First-principles data

compound, case, functional, remark, result
a free-standing (111) film of 8 cation layers cut from polar orthorhombic (Pca21) HfO2, "polar axis c, with 4 H2O taken up on each face and 1 × (H⁺ taken off on the positive face and H⁺ added on the negative face) per 45 Å² cell", r2SCAN+rVV10, not checked against measurements, ECN of cation layer 7 from the P+ surface 6.8; ECN of cation layer 8 from the P+ surface 6.7
"m-Hf0.5Zr0.5O2 (110) slab in vacuum (P21/c, 8 cation layers)", "cations ordered in alternating Hf and Zr planes, 3 H2O per surface, in-plane cell area 38 Å²", r2SCAN+rVV10, not checked against measurements; sensitive to the arrangement of H, "layer-resolved ECoN, cation layer 7 from the higher-E_vac surface 6.8; layer-resolved ECoN, cation layer 8 from the higher-E_vac surface 6.6"
unsupported 8-cation-layer (011) slab cleaved from ferroelectric o-ZrO2 (Pca21), "polar axis [001], (1×2) surface cell of 76 Å² with 3 × (OH⁻ adsorbed on the P+ surface, H⁺ on the P− surface)", r2SCAN+rVV10, not checked against measurements; it may have no barrier to the lower form; only metastable, ECN of cation layer 7 from the P+ surface 6.5; ECN of cation layer 8 from the P+ surface 5.3